## Mo3Cr [P4/mmm], (110) surface, 4.3 Å film
r2SCAN meta-GGA results
remark: doubtful
density of electronic states g(E) within roughly 0.2 eV on either side of the Fermi level: 1.105 states/eV per atom

## hexagonal ThCd2 [No. 191]
r²SCAN+SOC results
density of electronic states g(E) within roughly 0.4 eV on either side of the Fermi level: 0.755 states/eV per atom

## tetragonal Sn5As4P [No. 139]
DFT (PBEsol) results
compression modulus: 75 GPa

## rhombohedral YScPd4Sn2 [No. 166], (11-20)-oriented surface, t_film = 11.6 Å
DFT-LDA results
E_vac − E_F: 3.7 eV

## InNbO4 [Pnc2], neutral In-on-Nb antisite, 24-atom cell, from the pure elements
DFT (PBEsol) results
formation energy E_f: 8.3 eV

## monoclinic Be2Mg4Te3Se2S [No. 8]
r2SCAN meta-GGA results
cell volume per atom: 26 Å³ per atom

## orthorhombic Y4Ni3Ga [No. 25]
DFT (PBEsol) results
calculated density: 6.181 g/cm³
mean distance to the closest neighbouring atom: 2.682 Å
lattice parameter along the a axis: 3.727 Å
lattice parameter b: 4.232 Å
lattice constant c: 10.24 Å
avg. distance from Ni to its 2 NNs: 2.539 Å

## Mg4La2PtPd [Amm2], (010) surface, 10.7 Å film
HSE06 hybrid DFT results
density of electronic states g(E) within roughly 0.2 eV on either side of the Fermi level: 0.616 states/eV per atom

## monoclinic Ta6Nb [No. 12], (100)-oriented surface, t_film = 15.4 Å
r²SCAN+SOC results
density of electronic states g(E) within roughly 0.2 eV on either side of the Fermi level: 1.245 states/eV per atom

## monoclinic Fe3Ni [No. 10]
HSE06 hybrid DFT results
density of electronic states g(E) within roughly 0.4 eV on either side of the Fermi level: 0.342 states/eV per atom
DOS spin polarization near E_F: -31.66 %
max. atomic spin moment m_s: 3.146 μ_B

## Sc3Ru2Pt, (101)-oriented film, thickness ≈ 12 Å, indexed as {310} in the underlying cubic cell, Fe substituted for the outermost Ru
HSE06 hybrid DFT results
calculated bandgap energy: 0.0 eV

## rhombohedral Au5Sn [No. 155], Be substituting for Sn (BeSn), substituted fraction x = 1/4
DFT (PBEsol) results
remark: doubtful: a label or description may not fit the structure that was computed
average nearest-neighbor distance at the 12-coordinate dopant site: 2.852 Å

## rhombohedral BaMg2Ag2Ga2 [No. 166]
DFT-LDA results
calculated bandgap energy: 0.0 eV

## monoclinic Al2GaTe3 [No. 12]
PET-OMat-S (machine-learned potential) results
ΔH_f: -0.2 eV per atom

## monoclinic In2Al3PAs4 [No. 8]
DFT (PBEsol) results
calculated smallest direct gap: 0.995 eV

## In2HfO5 [Cmcm]
GW (G0W0 from PBEsol) results
calculated smallest direct gap: 3.909 eV

## monoclinic Nb2CrFe2Ru [No. 12]
PBEsol+SOC results
density of electronic states g(E) within roughly 0.4 eV on either side of the Fermi level: 1.229 states/eV per atom
max. atomic spin moment m_s: 0.718 μ_B
maximum magnitude of the site-projected orbital moment: 0.041 μ_B

## Ti5NbIr6 [Immm], neutral Ir vacancy (next to 5 Ir, 2 Nb and 6 Ti), 24-atom cell, from the pure elements
MACE-MPA-0 (machine-learned potential) results
formation energy E_f: 2.8 eV

## trigonal hafnium molybdate [No. 164], freestanding sheet, layer count 2
r²SCAN+rVV10 results
ionization potential: 9.2 eV

## PoGa2Se4 [I4/m], (101) surface, 9.7 Å film
revTPSS results
ionization potential: 5.6 eV

## monoclinic W2V2S5Te3 [No. 6]
rev-vdW-DF2 results
reflectance at 589 nm: 41.49 %
refractive index at a wavelength of 589 nm: 3.921
imaginary part of the refractive index at 589 nm: 1.608
refractive index at a wavelength of 193 nm: 1.591
imaginary part of the refractive index at 193 nm: 1.844

## PbSnS2 [P3m1]
r²SCAN+rVV10 results
calculated energy separation between the highest filled and lowest empty states: 0.175 eV

## rhombohedral Rh3Cu5 [No. 166], neutral Cu vacancy defect (VCu) (site 3 of 3), simulation box of 32 atoms
HSE06 hybrid DFT results
density of electronic states g(E) within roughly 0.4 eV on either side of the Fermi level: 0.628 states/eV per atom

## MgSc2Mn [P4/mmm], (110) surface, 8.9 Å film
DFT-LDA results
E_vac − E_F: 3.7 eV